Simulation summary

We ran r2SCAN+rVV10 on the (111) surface plane of PdRu3 (Pm-3m, no. 221) (8.7 Å film) and found that its density of states N(E) averaged over approximately E_F ± 0.2 eV is 1.471 states/eV per atom.
We ran PBE on Ni substituting for Li in LiBC5 (Amm2) (25% Ni) and found that its density of states N(E) averaged over approximately E_F ± 0.4 eV is 0.114 states/eV per atom, its spin polarisation near the Fermi level is -36.68 %, its total spin magnetic moment of the cell is 0.615 Bohr magnetons and its highest spin magnetic moment among all atomic sites is 0.489 Bohr magnetons.
When the (11-20) surface plane of HgZrS3 (R-3c, no. 167) (13.2 Å film) is calculated with WC, the ionisation energy is 6.11 eV.
We ran r2SCAN on the V_S (q = 0) defect in Y2ZnS4 thiospinel (28-atom cell) and found that its calculated width of the largest electronic gap close to E_F is 1.168 eV and its calculated E_LUMO − E_HOMO is 1.168 eV.
When the (11-20) surface plane of CaFCl (P6_3/mmc, no. 194) (7.8 Å film) is calculated with SevenNet-0 (machine-learned potential), the surface formation energy is 0.49 J/m^2.
When the (100) surface plane of β-GaAlO3 (11.8 Å film) is calculated with SevenNet-l3i5 (machine-learned potential), the surface formation energy is 0.65 J/m^2.
When the Cl_Se defect in gray selenium (Se) (1 in 27) is calculated with PET-OMat-S (machine-learned potential) (remark: doubtful: it includes the strain energy of another functional's geometry), the substitution energy is 0.04 eV.
When the (10-10) surface plane of CoAg (R-3m, no. 166) (4.6 Å film) is calculated with BLYP, the net spin moment is 0.89 Bohr magnetons per atom.
We ran PBEsol on the (001) surface plane of orthorhombic NiGe (11.5 Å film) and found that its surface formation energy is 1.68 J/m^2.
When the O_i (q = 0) defect in HgIn (R-3m, no. 166) (32-atom cell) is calculated with LDA, the density of states N(E) averaged over approximately E_F ± 0.4 eV is 0.396 states/eV per atom.
When the (100) surface of PtCu5 (C2/m) (20.9 Å film) is calculated with PBEsol, the calculated E_g is 0.00 eV.
We ran SevenNet-0 (machine-learned potential) on the V_O (q = 0) defect (2-fold site) in TiO2 (Pnma, no. 62) (24-atom cell, O-rich) and found that its energy of formation is 5.66 eV.
When the V_Cl (q = 0) defect in CsRbFCl (P4mm, no. 99) (32-atom cell) is calculated with PBE, the average outward breathing displacement of the defect's nearest neighbours is -0.013 Å and the largest host-atom relaxation distance is 0.074 Å.
When the (11-20) surface plane of InAlS3 (R3c, no. 161) (12.7 Å film) is calculated with LDA, the ionisation energy is 6.44 eV.
When the (11-20) surface plane of ZnGePAs (R3m, no. 160) (5.9 Å film) is calculated with PET-OMAD-S (machine-learned potential), the surface formation energy is 0.73 J/m^2.
We ran PBEsol on FeRu3 (P63/mmc) and found that its atomic volume is 12.5 Å3/atom.
When a sheet of ZrPtSe4 is calculated with LDA, the calculated E_g is 0.00 eV.
We ran PBE on the (100) surface of PbCaO2 (Pmma) (7.4 Å film) and found that its electron affinity χ is 1.81 eV.
When Ti4Ni4SiGe3 (Pm, no. 6) is calculated with PBE, the ΔE_f is -0.72 eV atom⁻¹.
We ran r2SCAN on Nb4CN3 (Pm-3m, no. 221) and found that its B_0 is 322 GPa.
We ran RPBE on Ta2Se (P4/nmm) and found that its density of states N(E) averaged over approximately E_F ± 0.2 eV is 0.556 states/eV per atom.
We ran PBE on the (100) surface plane of Ni5Ag2 (C2/m, no. 12) (10.2 Å film) and found that its net spin moment is 0.43 Bohr magnetons per atom.
We ran SCAN on SrLa (P-6m2) and found that its density of states N(E) averaged over approximately E_F ± 0.2 eV is 1.567 states/eV per atom and its average v_F is 2.466 10⁵ m/s.
We ran LDA on the (11-20) surface of AgHF2 (R-3m) (7.4 Å film) and found that its electron affinity χ is 4.75 eV.